{"formula": "(Gd, Nb) co-doped monoclinic ZrO₂ (P21/c) with 3.12% Gd and 3.12% Nb on the cation sites", "case": "stress-free, one quasi-random Zr30GdNbO64 cell", "xc": "DFT-r2SCAN", "remark": "not checked against measurements", "total energy relative to the ferroelectric orthorhombic phase (Pca21) [meV per formula unit]": -45.4}
{"formula": "ZrO₂(1̄11) (monoclinic, clean surface)", "case": "C atom (in C5HF6O2; bonded to O and 2 C; one of 2 alike) of reacted hexafluoroacetylacetone (enol) (split into C5HF6O2 (on Zr) and H (on O)), coverage 0.75 per nm²", "xc": "r2SCAN ΔSCF on r2SCAN+rVV10 geometries", "remark": "not checked against measurements; other products may be lower; less sure, as electrons probably drifted into a level that the hole pulls down", "change in carbon 1s binding energy from that of carbon bonded to O and 2 C in gaseous hexafluoroacetylacetone at heavy-atom distances of 1.31, 1.36 and 1.52 Å [eV]": -1.40, "final-state (screening) part of the C 1s shift (relative to C bonded to O and 2 C in gaseous Hhfac, 1.31, 1.36 and 1.52 Å from its heavy neighbours) [eV]": -1.48}
{"formula": "a-In–Ga–Zn–O with cation ratio In:Ga:Zn = 3:1:2", "case": "In atom (bonded to 6 O at 2.18 to 2.26 Å), defect-free, quenched sample 2", "xc": "DFT-r2SCAN", "remark": "such values missed their lab check, which had only other elements; a learned potential made the glass", "quadrupole coupling constant C_Q of ¹¹⁵In [MHz]": 101, "asymmetry ηQ of the quadrupole coupling tensor": 0.52}
{"formula": "host In-O bond close to the interface of an amorphous SiO₂ film on amorphous InGaZnO₄", "case": "1.8 Å into the amorphous InGaZnO4 from interface 1, total charge 0, reaction: In-O + H2 → In-H + H-O", "xc": "RPBE", "remark": "one path at one site in one model; not checked against measurements", "activation barrier in the forward direction [eV]": 0.28, "ETS − EFS [eV]": 0.05, "reaction energy, ΔE [eV]": 0.23}
{"formula": "SiF(CH₃)₃* on Ir(111)", "xc": "rev-vdW-DF2", "C-Si bond length of the adsorbed species [Å]": 1.87, "Si-F bond length of the adsorbed species [Å]": 1.62}
{"formula": "a-In–Ga–Zn–O with cation ratio In:Ga:Zn = 1:3:2", "case": "Ga atom (neighbours O at 1.82, 1.89, 1.89 and 1.91 Å; nearest metal Zn at 2.76 Å; 2.76 Å from the defect) at interstitial H (charge 0; as H on metal; nearest metals Zn at 1.7 Å, Ga at 2.8 Å, Ga at 2.8 Å, Zn at 3.0 Å and Zn at 3.1 Å)", "xc": "LAK on r2SCAN geometries", "remark": "a learned potential made the glass; the structure isn't a minimum in HSE06; the isotropic part lacks core polarization; this form is never the stable one in HSE06", "⁶⁹Ga isotropic hyperfine coupling constant [MHz]": -20.9, "smallest-magnitude principal value of the ⁶⁹Ga hyperfine tensor [MHz]": -20.3, "⁶⁹Ga hyperfine coupling Ayy (intermediate-magnitude principal value) [MHz]": -20.9, "largest-magnitude principal component of the gallium-69 hyperfine interaction [MHz]": -21.5}
{"formula": "amorphous InGaZnO4 (cooled at 3 K/ps)", "case": "O atom (bonded to 1 In, 2 Ga and 1 Zn; 2.71 Å from the defect) at an O vacancy holding one H (charge -1; as H on metal; the missing O was bonded to 1 In, 1 Ga and 2 Zn; nearest metals Ga at 1.7 Å, Zn at 1.9 Å, In at 2.4 Å, Zn at 2.5 Å and Ga at 3.5 Å)", "xc": "LAK on r2SCAN geometries", "remark": "such values missed their lab check; a learned potential made the glass; it may ionize in a larger cell; metals trap two of the electrons, and in HSE06 such forms are almost never as stable as charge +1", "C_Q (e²qQ/h) of ¹⁷O [MHz]": -3.93}
{"formula": "diamond-cubic Ge", "sg": "Fd-3m", "case": "N on Ge's site next to Si on Ge's site, net spin 1 μB at charge 0 and 0 μB at charge -1", "xc": "DFT-HSE06", "remark": "such values missed their lab check", "emission bandwidth at 0 K for electron capture by a center of charge 0 [eV]": 0.12}
{"formula": "atomic Cl adsorbed on Al-terminated θ-CuAl2(001) precovered with 9.6 Cl per nm²", "case": "1.46 nm² cell", "xc": "RPBE//rev-vdW-DF2", "remark": "the same calculation in rev-vdW-DF2 missed its lab check on clean surfaces; the surface itself rearranges; an adsorbed state may be short-lived; the layer has a lower arrangement that the search missed; may include a further rebuilding of the surface", "ΔE_ads (negative for stable adsorption) [eV]": -2.69, "coverage-induced change in adsorption energy from the clean surface (positive if weaker) [eV]": 0.89}
{"formula": "CsCl-type LiAg", "sg": "Pm-3m", "xc": "DFT-r2SCAN", "remark": "not checked against measurements", "e-ph coupling constant": 0.407, "transport EPC constant λtr": 0.412, "logarithmically averaged phonon energy ħω_log [meV]": 8.42}
{"formula": "tetragonal P42/nmc ZrO₂ with Er substituting 12.5% of the cation sites and charge-compensating vacancies on 3.12% of the O sites", "case": "stress-free, one quasi-random Zr28Er4O62 cell", "xc": "r2SCAN+rVV10", "remark": "this method missed its lab check; a more distorted form of the stress-free polar phase is lower", "total energy relative to the ferroelectric orthorhombic phase (Pca21) [meV per formula unit]": -51.6}
{"formula": "monoclinic HfZrO₄", "sg": "Pc", "case": "H–vacancy defect pair (Hᵢ–Vac(O)), polar orthorhombic phase, Hf and Zr in alternate (001) planes, charge -2, spin 1/2, on the O site with 1 Hf and 2 Zr at a mean 2.11 Å, about C1 symmetry, nucleus: Zr with 1 H at 1.99 Å and 6 O at 2.12 to 2.48 Å, with the most spin", "xc": "PBEsol on HSE06 geometries", "spin density integrated over the atom's Voronoi cell [electrons]": 0.327}
{"formula": "amorphous In-Ga-Zn oxide (In:Ga:Zn = 1:1:4)", "case": "Zn atom (bonded to 4 O at 1.89 to 2.05 Å), defect-free, quenched sample 2", "xc": "DFT-r2SCAN", "remark": "such values missed their lab check; a learned potential made the glass", "⁶⁷Zn quadrupole coupling constant (C_Q) [MHz]": -22.0, "asymmetry ηQ of the quadrupole coupling tensor": 0.24}
{"formula": "gas-phase dissociation MoO2(OMe)2⁺ → MoO(OMe)2 + O⁺", "xc": "ωB97M-V//ωB97X-D3(BJ)", "remark": "not checked against measurements; a ground state's spin is unsure", "dissociation energy at 0 K [eV]": 9.92}
{"formula": "pristine W(110) surface", "case": "reaction W(CO)6 → W(CO)5* + CO* (dissociative adsorption), 1.13 nm² cell", "xc": "transition-state theory on rev-vdW-DF2//r2SCAN+rVV10", "remark": "r2SCAN+rVV10 missed its lab check on barriers; a barrierless path may exist; a higher saddle may lie on the way; a lower path may exist; the saddle covers only a later part of the step", "log10 kIS→TS (k in s⁻¹, IS = start of the path) at 100 °C": 9.7, "log10 kIS→TS (k in s⁻¹, IS = start of the path) at 200 °C": 10.3, "log10 kIS→TS (k in s⁻¹, IS = start of the path) at 300 °C": 10.8, "log10 kIS→TS (k in s⁻¹, IS = start of the path) at 400 °C": 11.1}
{"formula": "half-Heusler MgAgSb", "case": "r2SCAN structure", "xc": "DFT-r2SCAN", "remark": "without dispersion, so weakly bound layers or chains may lie too far apart", "ρ₀λ product (constant mean free path approximation) [×10⁻¹⁶ Ω m²]": 53.4}
{"formula": "gas-phase reaction Al(CH3CH(CH2)CH3)2I → Al(CH3CH(CH2)CH3)(CH3CHCH2)I + CH3", "xc": "ωB97M-V//PBE0-D3(BJ)", "remark": "not checked against measurements", "ΔrH(298 K) [kJ/mol]": 325.0}
{"formula": "uncharged aqueous species [Sn(C₂O₄)(OH)₂(H₂O)₂]", "case": "octahedral, singlet, ligand bound by 2 carboxyl O; ligand, in any protonation state: oxalate", "xc": "ωB97M-V/SMD//B3LYP-D4 with no outer waters", "Wiberg bond index (WBI) for Sn–O(carboxyl)": 0.43, "Sn–OH Wiberg bond index": 0.66, "Wiberg bond index for Sn–O(aqua)": 0.32}
{"formula": "YAG (Y₃Al₅O₁₂)", "case": "Zn atom occupying an Y lattice site, with the pure elements as reservoirs", "xc": "r2SCAN with HSE06 band edges", "remark": "not checked against measurements", "defect formation energy with EF halfway between the VBM and CBM [eV]": 7.14, "ground-state defect charge for EF − EV = Eg/2 [e]": -1}
{"formula": "gas-phase reaction SiCl3(OiPr) → SiCl3(OH) + propene", "xc": "ωB97M-V//PBE0-D3(BJ)", "remark": "not checked against measurements", "ΔH_rxn at 298 K [kJ/mol]": 69.2, "G(products) − G(reactants) at 298 K and 1 bar [kJ/mol]": 14, "G(products) − G(reactants) at 500 K and 1 bar [kJ/mol]": -26, "G(products) − G(reactants) at 700 K and 1 bar [kJ/mol]": -66}
{"formula": "rutile-type TiO₂ with 2 substitutional Al on the Ti sublattice and 1 vacancy on the O sublattice per 8-formula-unit cell", "case": "lowest arrangement found, (101) film at -2% biaxial strain, space group P1, the ideal rutile cell's axes, single domain at 0 K and fixed strain", "xc": "r2SCAN+rVV10 with PBEsol's Born charges and ε∞", "remark": "this method missed its lab check; r2SCAN+rVV10 missed a lab check of how strain shifts anatase's soft mode; undoped rutile TiO2 comes out much too soft", "out-of-plane ΔP at 1 MV/cm (softer polarity) [μC cm⁻²]": 5.05, "stored energy density at an out-of-plane field of 1 MV/cm in the softer direction [J/cm³]": 2.51}
{"formula": "wurtzite AlN (112̄0) slab model (space group P63mc, 10 cation layers, no substrate)", "case": "bare", "xc": "r2SCAN+rVV10", "remark": "not checked against measurements", "mean cation q_Bader (cation layer 1 from the surface, two-face average) [e]": 2.35, "mean cation q_Bader (cation layer 2 from the surface, two-face average) [e]": 2.42, "mean cation q_Bader (cation layer 3 from the surface, two-face average) [e]": 2.41, "mean cation q_Bader (cation layer 4 from the surface, two-face average) [e]": 2.42, "mean cation q_Bader (cation layer 5 from the surface, two-face average) [e]": 2.42}
{"formula": "the (115)[1-10] symmetric tilt grain boundary in C11b WSi2", "xc": "DFT-r2SCAN", "closest Si-Si approach [Å]": 2.30, "smallest distance between an silicon atom and any tungsten atom [Å]": 2.48, "closest W-W approach [Å]": 2.65}
{"formula": "amorphous GaZnO_x (Ga/Zn = 1/5)", "case": "Zn atom (neighbours O at 1.94, 1.95, 1.98 and 1.99 Å; nearest metal Ga at 3.03 Å; 4.55 Å from the defect) at an O vacancy (charge +1; the missing O was bonded to 1 Ga and 2 Zn; nearest metals Ga at 1.8 Å, Zn at 2.0 Å, Zn at 2.7 Å, Zn at 2.8 Å and Zn at 2.8 Å)", "xc": "HSE06 on r2SCAN geometries", "remark": "a learned potential made the glass; this form is never the stable one in HSE06", "Ns↑ − Ns↓ in the atom's PAW sphere [electrons]": 0.002, "p-projected spin density integrated over the atomic PAW sphere [electrons]": 0.002, "d contribution to the atomic spin moment inside the PAW sphere [electrons]": 0.001}
{"formula": "hexagonal WC", "sg": "P6̄m2", "case": "freestanding 0.99 nm (0001) film, 7 atomic layers, both faces W-terminated", "xc": "RPBE on rescaled r2SCAN geometries", "density of states at the Fermi level [states/(eV atom)]": 0.233}
{"formula": "dissociative (e,2e) reaction of gas-phase SbH₂I leading to neutral SbH₂ and the I⁺ ion", "xc": "CCSD(T)//ωB97X-D3(BJ)", "remark": "not checked against measurements", "thermochemical threshold at 0 K [eV]": 12.28}
{"formula": "the gas-phase dissociative ionization e⁻ + AlMe(OtBu) → Al(OtBu)⁺ + CH3 + 2 e⁻", "xc": "CCSD(T)//ωB97X-D3(BJ)", "remark": "not checked against measurements", "thermochemical threshold at 0 K [eV]": 9.85}
{"formula": "aqueous cleavage of the Ga-O bond of Ga(OH)2(H2O)-OIn(OH)2(H2O) (a cluster model of an oxide of In, Ga, Zn or Sn, such as IGZO or ITO) by HF with H3O⁺", "case": "3 further explicit waters, etchant at 1 mol/L, its parts already together, a path on which the metal first binds the new group", "xc": "PBE0-D3(BJ)/SMD//B3LYP-D4", "remark": "this method missed its lab check; includes the metal's uptake of water; the metal may hold too few waters; forms with a further bridge, which can be much lower, were left out", "reactant-complex free energy at 25 °C, referenced to the free reactants [kJ/mol]": -87.7, "activation free energy from the separated reactants to the first transition state (Ga–F bond formation) at 25 °C [kJ/mol]": -40.7, "relative Gibbs energy of intermediate 1 (bond intact, new group other than H2O on the metal center, 25 °C, separated reactants = 0) [kJ/mol]": -105.4, "Gibbs free energy change from the isolated reactants to the second transition state (hydrogen transfer) at 25 °C [kJ/mol]": -58.1, "Gibbs free energy change at 25 °C from the separated reactants to the second intermediate, with the bond intact and a new non-water ligand on the metal center [kJ/mol]": -56.1, "Gibbs energy ΔG of the post-reactive complex relative to the reactants at infinite separation (25 °C) [kJ/mol]": -82.9}
{"formula": "monoclinic HfO₂", "case": "vacancy–Al defect pair (Vac(O)–Al(Hf)), charge +2, spin 1/2, on the O site with 3 Hf at a mean 2.08 Å, about C1 symmetry, nucleus: O with 1 Al at 1.86 Å and 1 Hf at 2.13 Å, with the most spin", "xc": "DFT-HSE06", "p-projected spin magnetization within the atom's PAW sphere [electrons]": 0.667}
{"formula": "clean ruthenium (0001) surface", "case": "reaction Ru(PhEt)(Et-chd) → Ru(PhEt)* + Et-chd* (Ru(PhEt)(Et-chd) = (1-ethyl-1,4-cyclohexadiene)(ethylbenzene)ruthenium) at a full inhibitor layer of aniline (bound by aniline → C6H6N* + ½ H2; 1.9 per nm²), 1.57 nm² cell", "xc": "optB88-vdW//r2SCAN+rVV10", "remark": "not checked against measurements; an unconfirmed saddle; the inhibitors move aside, over an unknown barrier", "transition-state level, with the zero of energy at the separated reactants [eV]": 1.02, "activation barrier from the adsorbed state [eV]": 2.27, "transition-state energy difference between the inhibited and uninhibited surfaces (inhibited − uninhibited, each at its best site) [eV]": 2.84}
{"formula": "6-atom Ag cluster on TiN(111) terminated by a complete F layer at the positions of the next N layer", "case": "unreacted with the surface", "xc": "RPBE", "remark": "the same calculation in r2SCAN+rVV10 missed its lab check; a larger cell may hold a lower, longer shape; an idealized termination", "energy of the heaped or upright form less the flat-lying form [eV]": 0.28}
{"formula": "Si0.5Ge0.5(100), with OH on each dimer's Si and H on its Ge, on alternate sides of the row", "case": "reaction Ge-H* + SiMe3(NMe2) → Ge-SiMe3* + HNMe2 (SiMe3(NMe2) = (dimethylamino)trimethylsilane), 1.22 nm² cell, gas at 10 Pa", "xc": "transition-state theory on r2SCAN+rVV10", "remark": "this method missed its lab check on sticking probabilities; one random arrangement of the alloy; with estimated vibrations", "log10 of the site-normalised net rate (s⁻¹) at 150 °C, parallel reactions not considered": -7.7, "log10 of the site-normalised net rate (s⁻¹) at 250 °C, parallel reactions not considered": -6.7, "log10 of the site-normalised net rate (s⁻¹) at 350 °C, parallel reactions not considered": -6.0, "log10 of the site-normalised net rate (s⁻¹) at 450 °C, parallel reactions not considered": -5.4}